compound & space group & case & theory & remark & result & experiment \\
\hline
O4 V1 Zr1 & No. 13 & - & r2SCAN & - & net magnetic moment μ 0.00 Bohr magnetons per atom & - \\
Cd2 O7 P2(001) slab & No. 2 & - & r²SCAN+rVV10 & - & surface energy per unit area 0.62 J m-2 & - \\
As2 Mg1 Ni1 O7 & No. 14 & - & r²SCAN+U & - & computed E$_{g}$^dir 3.69 eV; computed E$_{gap}$ with SO coupling 3.60 eV & - \\
Br1 Hf1 S1 & No. 160 & - & LDA & - & B$_{0}$ 45 GPa & - \\
Ca1 O1 & No. 221 & - & GW (G₀W₀@r²SCAN) & - & computed E$_{g}$ 5.47 eV & Ca1 O1 (Fm-3m): band gap 6.9 eV (direct, optical) \\
Ag1 Co1 F6 & No. 2 & temperature: 300 & r2SCAN & without scattering by spins & max. principal κ$_{L}$ (300 K, BTE, r2SCAN) 5.45 W/(m·K); κ$_{L}$ (avg., isotopically pure, 300 K, r2SCAN-BTE) 4.01 W/(m·K); r2SCAN-BTE κ$_{l}$ ∥ a at 300 K 4.18 W/(m·K); r2SCAN lattice thermal conductivity κ$_{L}$ in the b direction at 300 K from the phonon Boltzmann equation 3.24 W/(m·K); κ$_{L}$,c(300 K) from DFT (r2SCAN) + phonon BTE 5.43 W/(m·K) & - \\
H1 S1 Y1 & No. 187 & - & r2SCAN & - & max. principal κ$_{L}$ (300 K, BTE, r2SCAN) 31.08 W/(m·K) & - \\
O12 Sc6 V1 & No. 148 & - & Meep, on r²SCAN & - & wire-grid extinction ratio (ER) at λ = 248 nm 5.3 dB; WGP transmittance at 248 nm 83 % & - \\